First-principles data

[DFT-PBEsol] RhAl in Pm-3m, random distribution of interstitial hydrogen, 2.8 defects per 100 lattice sites: density of states at the Fermi level = 0.34 states/(eV atom)
[r²SCAN+rVV10] aniline adsorbed on bare α-quartz SiO2(0001), closed by siloxane bridges, coverage 0.70 per nm², intact: deformation energy of the surface = 0.02 eV, molecular deformation energy on adsorption = 0.00 eV, interaction energy of the deformed adsorbate and surface = -0.54 eV, adsorption energy contribution from nonlocal vdW correlation = -0.33 eV
[transition-state theory on r²SCAN+rVV10] amorphous Ta2O5 with 4.7 OH per nm², pyridine adsorbed, 1.27 nm² cell, gas at 10 Pa (remark: not checked against measurements; one patch of a glass that a learned potential made; the slab has a lower form): log₁₀ of the equilibrium fractional surface coverage of the undissociated molecule at 250 °C, reactions excluded = -0.3
[r²SCAN with spin–orbit coupling + Boltzmann transport with a constant mean free path] CaCuBi in P63/mmc, crystal structure from r2SCAN (remark: the same calculation in r2SCAN missed its lab check; without dispersion, so weakly bound layers or chains may lie too far apart; its Fermi surface is small, so slight doping could change this greatly; it has a gap, or nearly one, in some functional, so may be no metal; the mean Hall coefficient's sign depends on the scattering that is assumed; so anisotropic that a polycrystal's value can lie far from the mean): weak-field ordinary Hall coefficient at 295 K with the magnetic field along the a axis = -257 ×10⁻¹⁰ m³/C, ordinary part of the weak-field Hall coefficient at 295 K for H//c (RH < 0 if electron-like) = -23.9 ×10⁻¹⁰ m³/C, directional mean of the ordinary Hall coefficient for ωcτ ≪ 1 at 295 K (RH < 0 for electrons) = -179 ×10⁻¹⁰ m³/C
[optB88-vdW//rev-vdW-DF2] the reaction SiHOC(CH3)(CHC(CH3)(O))* → acac* + SiH* on Cu(111), acac: acetylacetonate (remark: not checked against measurements): ΔEr (each adsorbed species calculated separately) = 0.59 eV
[HSE06 on r²SCAN+rVV10 geometries] wurtzite AlN alloyed with La at 16.7% of the cation sites, -2% biaxially strained (0001) film, disorder represented by a single Al40La8N48 SQS, concerted polarization flip through the flat-layered hexagonal structure (remark: not checked against measurements): transition-state energy for polarization switching, relative to the initial polar state = 475.2 meV per formula unit
[r²SCAN + a Boltzmann size-effect model] MnP-type PdSi, single-crystalline, (011) top surface, I ∥ [100], specularity parameter p = 0 at all surfaces (remark: not checked against measurements; its bulk resistivity comes from a calculation that missed its lab check): square-wire resistivity at 295 K and 5 nm linewidth = 24.7 micro-ohm cm, square-wire resistivity at 295 K and 10 nm linewidth = 18.6 micro-ohm cm, square-wire resistivity at 295 K and 20 nm linewidth = 15.4 micro-ohm cm
[rev-vdW-DF2//r²SCAN+rVV10] clean Si(001)-2×1 with a single Sb atom immediately beneath the site, reaction AsH3(g) → AsH2* + H* (dissociative adsorption) at the two atoms of one dimer (bare Si and bare Si), periodic surface cell, 2.36 nm² (remark: not checked against measurements): energy of reaction, from isolated reactants to product = -2.06 eV, reaction energy at the most stable site found, from separated reactants to product = -2.17 eV
[HSE06 on r²SCAN geometries] amorphous In-Ga-Zn oxide (In:Ga:Zn = 5:1:6), O atom (bonded to 2 In and 2 Zn; 2.42 Å from the defect) at an O vacancy holding two H (charge +2; as one H on metal and a hydroxyl; the missing O was bonded to 1 In and 3 Zn; nearest metals Zn at 1.8 Å, In at 2.0 Å, Zn at 2.4 Å, Zn at 2.4 Å and In at 3.6 Å) (remark: such values missed their lab check; a learned potential made the glass; includes a lasting rearrangement of the glass): ¹⁷O QCC (C_Q) = -3.22 MHz
[PBE0-D3(BJ)//ωB97X-D3(BJ)] ionizing collision of an electron with a free ZnCl2(CO) molecule producing ZnCl(CO) + Cl⁺ + 2e (remark: not checked against measurements; a ligand is only loosely held, with no true bond): thermochemical threshold Eth(0 K) = 17.39 eV
[harmonic transition-state theory on rev-vdW-DF2] CH3CC(a) → CH3C(a) + C(a) on the ruthenium (10-11) surface (remark: this method missed its lab check on barriers): log10 of the forward rate coefficient in s⁻¹ at 200 °C = 7.5, log10 of the forward rate coefficient in s⁻¹ at 300 °C = 8.5, log10 of the forward rate coefficient in s⁻¹ at 400 °C = 9.3, log10 of the reverse rate coefficient in s⁻¹ per surface site at 300 °C, for unit coverages of the reacting species = 0.3
[RPBE on r²SCAN+rVV10 geometries] one Cr atom on free-standing monolayer 1T-TiS2 with two S vacancies, one in each face and as close as they can be (remark: the same calculation in r2SCAN+rVV10 missed its lab check; includes a lasting relaxation of the sheet; the empty opening is metastable): ETS (through-sheet penetration, free atom = 0) = -1.40 eV, ΔETS for passing through the sheet (ref. adatom on pristine sheet) = 1.50 eV
[DFT-r2SCAN] amorphous multicomponent oxide with In, Ga and Zn cations in a mole ratio of 2:1:1, O atom (bonded to 1 In, 1 Ga and 1 Zn; 3.49 Å from the defect) at interstitial H (charge -1; as a hydroxyl; nearest metals Ga at 2.3 Å, Ga at 2.4 Å, Zn at 2.6 Å, Zn at 2.6 Å and Zn at 2.6 Å) (remark: not checked against measurements; a learned potential made the glass; it may ionize in a larger cell; metals trap two of the electrons, and in HSE06 such forms are almost never as stable as charge +1; without the cell's charged background, about 0.2 eV higher per unit of positive charge; with the core hole its sign may differ): initial-state O 1s core-level binding energy shift relative to the O average in the defect-free film = -0.40 eV, ΔEB(O 1s, initial state) with respect to the same site in the defect-free cell = 0.13 eV
[ωB97M-V//ωB97X-D3(BJ)] gas-phase ion-pair dissociation e⁻ + SiBr3I → SiBr2I⁺ + Br⁻ + e⁻ (remark: not checked against measurements): thermochemical threshold Eth(0 K) = 7.87 eV
[HSE06 on r²SCAN geometries] amorphous multicomponent oxide with In, Ga and Zn cations in a mole ratio of 10:1:1, O atom (bonded to 3 In; 1.61 Å from the defect) at interstitial H (charge -1; as a hydroxyl; nearest metals In at 2.6 Å, In at 2.6 Å, In at 2.8 Å, In at 2.9 Å and In at 3.0 Å) (remark: such values missed their lab check; a learned potential made the glass; it may ionize in a larger cell; metals trap two of the electrons, and in HSE06 such forms are almost never as stable as charge +1; includes a lasting rearrangement of the glass): ¹⁷O QCC (C_Q) = 2.62 MHz
[r²SCAN+rVV10//rev-vdW-DF2] atomic O adlayer on Ir(111), cell cross-section 1.03 nm^2: mean reaction energy per adsorbate for forming the adlayer from O2(g), at 1.0 nm⁻² = -2.06 eV, mean reaction energy per adsorbate for forming the adlayer from O2(g), at 3.9 nm⁻² = -1.98 eV, mean reaction energy per adsorbate for forming the adlayer from O2(g), at 5.8 nm⁻² = -1.91 eV, mean reaction energy per adsorbate for forming the adlayer from O2(g), at 7.8 nm⁻² = -1.85 eV, mean reaction energy per adsorbate for forming the adlayer from O2(g), at 9.7 nm⁻² = -1.71 eV, mean reaction energy per adsorbate for forming the adlayer from O2(g), at 11.6 nm⁻² = -1.57 eV
[r²SCAN+rVV10] aluminum cluster (n = 5) on a monolayer WSe2 support, minimum-energy configuration found, non-reacted with the surface (remark: this method missed its lab check; the program warned about an electronic state): energy per atom to break the cluster up completely into isolated adatoms on the surface = 1.10 eV, single-atom removal energy, referenced to an isolated adatom on the surface = 1.46 eV, energy per atom relative to the bulk metal = 1.63 eV, E_bind per atom, free-atom reference (positive = stable) = 2.11 eV, fragmentation energy into adsorbed clusters of 3 and 2 atoms = 2.53 eV
[DFT-r2SCAN] interstitial Cu in a-Si:H with 10 at.% H, total charge +1, sample mean over the set of cells (remark: a learned potential made the glass): total spin moment at the transition state (TS) of the hop = 0 μ_B, dNN(Cu) at the migration transition state = 2.09 Å, deformation energy of the glass at the diffusion transition state = 0.12 eV
[HSE06 on r²SCAN geometries] am-Ga2O3, interstitial H (charge 0; as unbonded H; nearest metals Ga at 2.4 Å, Ga at 2.7 Å, Ga at 2.8 Å, Ga at 2.9 Å and Ga at 3.0 Å) (remark: not checked against measurements; a learned potential made the glass; this form is never the stable one in HSE06): standard deviation of the full EPR spectrum due to In, Ga and H hyperfine splittings = 24.3 mT, overall ESR hyperfine broadening from In, Ga and H nuclei (standard deviation σ, single dominant nucleus excluded) = 2.5 mT, spin PR (fraction of the ~180-atom supercell) = 0.013
[r²SCAN with spin–orbit coupling + Boltzmann transport with a constant mean free path] CrB-type HfAl in Cmcm, r2SCAN structure, axes a < c < b (remark: not checked against measurements): relative resistivity change in a transverse magnetic field (orbital effect, averaged over three axes, B times mean free path of 100 T nm) = 0.98 %, relative resistivity change in a transverse magnetic field (orbital effect, averaged over three axes, B times mean free path of 1000 T nm) = 29 %, three-axis-averaged longitudinal orbital magnetoresistance at Bλ = 100 T·nm = 0.48 %, three-axis-averaged longitudinal orbital magnetoresistance at Bλ = 1000 T·nm = 11 %
[harmonic transition-state theory on RPBE//rev-vdW-DF2] the reaction CCHCHCHCC* + O* → CCCHCHCC* + OH* on Mo(321): log10 of the forward rate coefficient in s⁻¹ per surface site at 200 °C, for unit coverages of the reactants = -4.8, log10 of the forward rate coefficient in s⁻¹ per surface site at 300 °C, for unit coverages of the reactants = -1.7, log10 of the forward rate coefficient in s⁻¹ per surface site at 400 °C, for unit coverages of the reactants = 0.5, log10 of the reverse rate coefficient in s⁻¹ per surface site at 300 °C, for unit coverages of the reacting species = 0.4
[DFT-r2SCAN] amorphous multicomponent oxide with In, Ga and Zn cations in a mole ratio of 1:3:6, O atom (bonded to 1 In and 3 Zn at 1.94 to 2.13 Å), defect-free, melt-quenched sample 3 (remark: such values missed their lab check; a learned potential made the glass): ¹⁷O QCC (C_Q) = -3.32 MHz, η (EFG) = 0.56
[r²SCAN+rVV10] OH-covered a-InGaZnO4 with 6.9 OH sites per nm², reaction O-H* + BCl3 → O-BCl2* + HCl (first ligand exchange), slab area 1.16 nm² per cell (remark: one patch of a glass that a learned potential made; other bonds change too): final length of the B-O bond formed in the reaction = 1.31 Å
[RPBE + Boltzmann transport] Mg2Ni3P in R-3m (remark: the same calculation in r2SCAN missed its lab check): electron mean free path λ along a at 295 K, from the ρλ product and the phonon-limited resistivity = 5.52 nm, c-axis electron mean free path at 295 K, ρλ/ρph = 5.68 nm, λe along a (current-weighted, T = 295 K) = 6.48 nm, current-weighted average electronic mean free path in the c direction at 295 K = 6.11 nm